DFT results

rev-vdW-DF2//r2SCAN+rVV10 run on hydroxylated bixbyite Y2O3(111), with 3.1 bridging OH per nm², after adsorbing 4.1 HF per nm², removal of one surface atom as YF3(g), 1.94 nm² cell (remark: not checked against measurements; an upper bound) finished: removal energy at the easiest site found, with any ligands taken from the surface = 5.70 eV
scalar-relativistic CCSD(T) run on isolated neutral Sc–Xe diatomic system, lowest-energy state found, with respect to the isolated atoms (remark: not checked against measurements) finished: pair interaction energy at an interatomic distance of 0.4 Å = 3526.1 eV, pair interaction energy at an interatomic distance of 0.45 Å = 2572.9 eV, pair interaction energy at an interatomic distance of 0.5 Å = 1916.7 eV, pair interaction energy at an interatomic distance of 0.6 Å = 1078.2 eV, pair interaction energy at an interatomic distance of 0.7 Å = 646.6 eV, pair interaction energy at an interatomic distance of 0.8 Å = 416.6 eV
harmonic transition-state theory on optB88-vdW//rev-vdW-DF2 run on Zn(C2H5)2Cl* fragmentation step giving Zn(C2H5)Cl* + C2H5* on an Ru(0001) slab (remark: the same calculation in rev-vdW-DF2 missed its lab check on barriers; a reactant or product has no intact minimum; further bonds break past the saddle) finished: log10 of the forward rate constant in s⁻¹ at 200 °C = 12.6, log10 of the forward rate constant in s⁻¹ at 300 °C = 12.7, log10 of the forward rate constant in s⁻¹ at 400 °C = 12.7
PBEsol + Boltzmann transport with a constant mean free path run on Hf3Nb2Ga3 [P6_3/mcm], r2SCAN lattice parameters and atomic positions (remark: not checked against measurements) finished: transverse orbital magnetoresistance Δρ/ρ at Bλ = 100 T nm (averaged over three axes) = 2.8 %, transverse orbital magnetoresistance Δρ/ρ at Bλ = 1000 T nm (averaged over three axes) = 59 %, longitudinal orbital MR ratio [ρ(B) − ρ(0)]/ρ(0) at Bℓ = 100 T nm, three-axis mean = 1.3 %, longitudinal orbital MR ratio [ρ(B) − ρ(0)]/ρ(0) at Bℓ = 1000 T nm, three-axis mean = 24 %
rev-vdW-DF2 run on MoCl5 adsorbed on Mo(110) precovered with 6.2 O per nm², 1.12 nm² cell (remark: this method missed its lab check on clean surfaces; the layer rearranges into a higher form than its reference, and a lower one may exist; it may split as it lands) finished: binding energy to the surface (negative if bound) = -5.29 eV
B3LYP-D4/C-PCM run on the second transition state in the aqueous cleavage of the Si-Si bond of SiF3-Si(SiH3)3 (a cluster model of silicon) by water, 3 further explicit waters, in pure water, associative path; at this point: Si-Si breaks finished: Si–Si distance to the leaving group = 3.131 angstrom, imaginary-mode frequency νi (magnitude) = 79 cm⁻¹
HSE06 on r2SCAN geometries run on InGaZnO4 (amorphous, quench rate = 270 K/ps), O atom (bonded to 2 In and 1 Ga; 3.18 Å from the defect) at an O vacancy (charge 0; the missing O was bonded to 2 In and 1 Ga; nearest metals In at 1.7 Å, In at 2.1 Å, Ga at 2.4 Å, Ga at 3.1 Å and Ga at 3.4 Å) (remark: such values missed their lab check; a learned potential made the glass; the structure isn't a minimum in HSE06) finished: ¹⁷O quadrupolar coupling constant C_Q = 5.77 MHz
RPBE run on C [Fd-3m], in biaxial tension in (110), equal strains in the plane, free along its normal finished: average in-plane true stress at 12% biaxial strain = 80.4 GPa, average in-plane true stress at 14% biaxial strain = 84.0 GPa, average in-plane true stress at 16% biaxial strain = 85.0 GPa, average in-plane true stress at 18% biaxial strain = 83.6 GPa, average in-plane true stress at 20% biaxial strain = 76.2 GPa